Calculated properties

## NbMoS₂Se₂ [P3m1, no. 156]
RPBE results
remark: doubtful
DOS near EF (about ±0.4 eV): 0.381 states/eV per atom

## ordered Ga₀.₅Al₀.₅ [Aem2, no. 39]
DFT-PBE results
DOS near EF (about ±0.4 eV): 0.212 states/eV per atom

## ZrHfCN [I4̄m2, no. 119]
DFT-PBEsol results
DOS near EF (about ±0.4 eV): 0.226 states/eV per atom
ZrHfN₂–ZrHfC₂ mixing energy (P4/mmm endmembers as reference): -59.87 meV atom⁻¹

## RuPt [P4/mmm]
SCAN results
DOS near EF (about ±0.4 eV): 1.195 states/eV per atom
intraband plasma frequency ωp (isotropic average): 9.243 eV
basal-plane Drude plasma energy ħω_p: 9.038 eV
intraband plasma frequency ωp (E ∥ c): 9.640 eV
direction-averaged ρλ: 3.748 10⁻¹⁶ Ω m²
ρ0λ within the basal plane: 3.887 10⁻¹⁶ Ω m²

## zinc-blende GaBi [F-43m]
r²SCAN+D3(BJ) results
DOS near EF (about ±0.4 eV): 0.074 states/eV per atom

## V5B2Si [Fmmm]
DFT-PBE results
DOS near EF (about ±0.4 eV): 0.455 states/eV per atom

## HfMoN2 [P-6m2], C substituting for N, 5.56% C
DFT-PBE results
DOS near EF (about ±0.4 eV): 0.557 states/eV per atom

## Sn2PbSi [P21/m], As substituting for Pb, 1 in 8
DFT-r2SCAN results
DOS near EF (about ±0.4 eV): 0.139 states/eV per atom

## Hf4TiCN4 [Cm], neutral C-on-N antisite (site 4 of 4), 30-atom cell
DFT-PBE results
DOS near EF (about ±0.4 eV): 0.262 states/eV per atom

## W₂B [I4/mcm, no. 140]
DFT-PBE results
DOS near EF (about ±0.4 eV): 0.541 states/eV per atom

## Ti₃Se₄Te₂ [P3̄m1, no. 164]
optB88-vdW results
DOS near EF (about ±0.4 eV): 0.413 states/eV per atom

## TiVSi₄ [P2₁/m, no. 11], Zn-on-Si substitution (Zn_{Si}) (site 3 of 4), dopant: Zn, 6.25%
DFT-r2SCAN results
DOS near EF (about ±0.4 eV): 0.347 states/eV per atom

## fcc Cu, neutral single vacancy (VCu), 27-atom supercell
DFT-PBEsol results
DOS near EF (about ±0.4 eV): 0.272 states/eV per atom

## TaNbCN [P3m1, no. 156], F-on-N substitution (FN), -2.4% biaxial strain in the (0001) plane (indexed on the ordered cell), 25% F doping
DFT-PBE results
remark: doubtful
DOS near EF (about ±0.4 eV): 0.358 states/eV per atom

## zeta-Fe2N-type W₂C, neutral vacancy on the C sublattice (VC), 24-atom supercell
DFT-PBEsol results
DOS near EF (about ±0.4 eV): 0.478 states/eV per atom

## SnSi₄C₃Ge₂ [Cm, no. 8], As-on-Ge substitution (AsGe) (site 2 of 2), 1/6 substitution
AM05 results
DOS near EF (about ±0.4 eV): 0.187 states/eV per atom

## TiSn₃S₄Te₃Se [Cm, no. 8]
PBE+rVV10L results
DOS near EF (about ±0.4 eV): 0.323 states/eV per atom

## Hf₃ZrCN₃ [I4mm, no. 107], neutral vacancy on the N sublattice (VN) (next to 4 Hf and 2 Zr), 32-atom supercell
DFT-PBE results
DOS near EF (about ±0.4 eV): 0.296 states/eV per atom

## alpha-AuSe
r²SCAN+D3(BJ) results
DOS near EF (about ±0.4 eV): 0.123 states/eV per atom

## Zr6Co4GeSi5 [Cm], neutral Si interstitial, 48-atom cell
DFT-PBE results
DOS near EF (about ±0.4 eV): 0.695 states/eV per atom

## CuZnS₂ [P3m1, no. 156], neutral interstitial Li atom (Liᵢ), 36-atom supercell at +2% (0001) epitaxial strain
DFT-PBEsol results
DOS near EF (about ±0.4 eV): 0.453 states/eV per atom

## SnGe₁₀Si [Pm, no. 6]
DFT-PBEsol results
DOS near EF (about ±0.4 eV): 0.042 states/eV per atom

## SrCu₄As₂ [R3̄m, no. 166], Si-on-As substitution (SiAs), dopant: Si, 12.5%
DFT-PBEsol results
DOS near EF (about ±0.4 eV): 0.271 states/eV per atom

## BaPb [P2₁/m, no. 11]
DFT-r2SCAN results
DOS near EF (about ±0.4 eV): 0.408 states/eV per atom

## ordered SnS₁.₅Te₀.₅ [P3m1, no. 156], neutral vacancy on the S sublattice (VS) (site 3 of 3), 24-atom supercell
rev-vdW-DF2 results
DOS near EF (about ±0.4 eV): 0.274 states/eV per atom

## NbSi₅C₆ [P3m1, no. 156], B-on-C substitution (BC) (site 3 of 6), dopant: B, 4.17%
DFT-PBE results
DOS near EF (about ±0.4 eV): 0.164 states/eV per atom

## TiVCo₆N₂ [Fm3̄m, no. 225]
DFT-PBE results
DOS near EF (about ±0.4 eV): 0.995 states/eV per atom
DOS spin polarization near EF: 8.07 %
maximum local spin moment: 1.464 μ_B

## WAl12 [Im-3], Mo substituting for W, 1 in 4
DFT-PBE results
DOS near EF (about ±0.4 eV): 0.334 states/eV per atom

## ZrTiSe₂S₂ [Cmmm, no. 65]
SCAN results
DOS near EF (about ±0.4 eV): 0.151 states/eV per atom

## BiSb₃ [R3m, no. 160]
DFT-PBEsol results
DOS near EF (about ±0.4 eV): 0.242 states/eV per atom

## Sr₅SbP₂O₁₂ [P2/m, no. 10]
TPSS results
DOS near EF (about ±0.4 eV): 0.105 states/eV per atom

## Ti₇CN₆ [R3̄m, no. 166]
DFT-PBE results
DOS near EF (about ±0.4 eV): 0.395 states/eV per atom